Calculations on the reaction Te (adatom) + P (top layer) → Te (top layer) + P (adatom) (an adatom's exchange into the top layer) on clean InP (110) facet (1.47 nm² supercell) with HSE06-D3(BJ)//r2SCAN+rVV10 (remark: not checked against measurements) yield an activation barrier of 1.09 eV and a reverse barrier of 0.75 eV.
With rev-vdW-DF2//r2SCAN+rVV10, we obtain for the etch step *Ta + *OH + HF(g) + H2O(g) → *Ta-F + H2O(g) + H2O(g) (HF turning OH into H2O, with H2O as the proton's relay) on OH-terminated amorphous Ta₂O₅ (4.7 OH nm⁻²) (at a site with one Ta that starts bonded to O at 1.88, O at 1.89, O at 1.90, O at 1.91 and O at 2.05 Å, 1.27 nm² cell) (remark: not checked against measurements; one patch of a glass that a learned potential made; the saddle may be that of another motion; the surface is metastable, as it has a lower form) an activation barrier (from the adsorbed state) of 0.36 eV, a transition-state energy (relative to the separated reactants) of -1.11 eV and a reverse barrier (from the adsorbed products) of 0.76 eV.
With HSE06-D3(BJ)//r2SCAN+rVV10 with a ωB97M-V cluster correction, we obtain for the reaction N-Zr(NH2)(NMe2)2* + NH3 → N-Zr(NH2)2(NMe2)* + HNMe2 (co-reactant's ligand exchange; following N-H* + Zr(NMe2)4 → N-Zr(NMe2)3* + HNMe2 and then N-Zr(NMe2)3* + NH3 → N-Zr(NH2)(NMe2)2* + HNMe2; the grafted Zr is bonded to one NH and one NH2 of the surface) on β-Si₃N₄(0001) surface with 6.0 NH₂/nm² and 6.0 NH/nm² (cell area 1.50 nm²) (remark: r2SCAN+rVV10 missed its lab check on barriers) an activation barrier (from the adsorbed state) of 0.95 eV, a transition-state energy (relative to the separated reactants) of 0.39 eV, a reverse barrier (from the adsorbed products) of 0.88 eV and an overall barrier (largest rise from any state to a later one, desorption included) of 0.95 eV.
With HSE06-D3(BJ)//r2SCAN+rVV10, we obtain for the reaction O-InEt2* + O3 → O-InEt(OOOEt)* (oxidant's insertion; following O-H* + InEt3 → O-InEt2* + C2H6; the grafted In is bonded to one O and one OH of the surface) on silanol-terminated SiO₂(101) in the α-cristobalite structure, α_OH = 4.9 OH/nm² (single silanols only) (1.63 nm² supercell) (remark: not checked against measurements; an electron probably moves on adsorption; its electronic state is in doubt; one determinant describes ozone poorly; the surface has already gained unpaired spins) an activation barrier (from the adsorbed state) of 0.28 eV.